Compound; Case; Theory; Remark; Result
pristine monoclinic ZrO₂(1̄11); "surface O atom (bonded to 3 Zr, and to Al of the adsorbate; 0.5 Å below the adsorbate-free surface's top heavy atom) beside intact adsorbed AlMe2(OiPr), coverage 0.75 per nm²"; r²SCAN on r²SCAN+rVV10 geometries; -; "Bader charge of O (ground state) -1.50 e; Bader charge of O (with the core hole, counting its charge) -0.90 e"
amorphous SiO2 with 4.1 OH per nm²; "surface O atom (bonded to Si, and to Zn of the adsorbate; 0.4 Å below the adsorbate-free surface's top heavy atom; one of 2 alike) beside the adsorbed product of the step O-H* + O-Zn(OH)* → (O)2Zn* + H2O (earlier: ZnMe2 binds at O-H and loses Me as CH4, then H2O replaces the grafted group's Me with OH, releasing CH4), coverage 0.69 per nm²"; r²SCAN on r²SCAN+rVV10 geometries; "one small patch, and a learned potential made the glass; the surface is metastable, as it has a lower form; the product may have lower forms"; "Bader charge of O (ground state) -1.42 e; Bader charge of O (with the core hole, counting its charge) -0.80 e"
fluorinated monoclinic HfO2(-111), with 18.3 F per nm²; "surface O atom (bonded to 3 Hf, and to O of the adsorbate; 3.1 Å below the adsorbate-free surface's top heavy atom) beside adsorbed atomic O, coverage 0.76 per nm²"; r²SCAN on r²SCAN+rVV10 geometries; "the surface is metastable, as it has a lower form; a bond of the surface opens"; Bader charge of O (ground state) -0.74 e
hydroxylated α-Al₂O₃(0001) termination with 15.3 μ-OH/nm²; "O atom (in CH3AlClO3; bonded to O and C; accepting an H bond from O) of the adsorbed product of the step O-AlMeCl* + O3 → O-AlCl(CH2-OOOH)* (earlier: AlMe2Cl monomer binds at O-H and loses Me as CH4), coverage 0.73 per nm²"; r²SCAN on r²SCAN+rVV10 geometries; the product may have lower forms; "Bader charge of O (ground state) -0.55 e; Bader charge of O (with the core hole, counting its charge) -0.31 e; adsorbate's gain of Bader electrons with the core hole (which overstates the charge transfer) 0.12"